DFT results

[r²SCAN+rVV10] unsupported 6-cation-layer (100) slab cleaved from ferroelectric o-ZrO2 (Pca21), polar axis c, 1×2 cell, bare, doped with 1 Nb for Zr and 1 N for O per 51 Å² cell, dopants in the outermost cation layer (remark: not checked against measurements): solution energy (taking up monoclinic NbON and giving off monoclinic ZrO2) = -0.168 eV per Nb, change on doping in the vacuum-level step (face near the dopants minus far face) = -0.21 eV
[LDA on r²SCAN+rVV10 geometries] unsupported 6-cation-layer (100) slab cleaved from ferroelectric o-HfO2 (Pca21), polar axis c, 1×2 cell, bare, doped with 1 Nb for Hf and 1 N for O per 51 Å² cell, dopants in the middle layers (remark: not checked against measurements; the doped film is only metastable): solution energy (taking up monoclinic NbON and giving off monoclinic HfO2) = 0.635 eV per Nb, magnitude of the change on doping in the vacuum-level step = 0.11 eV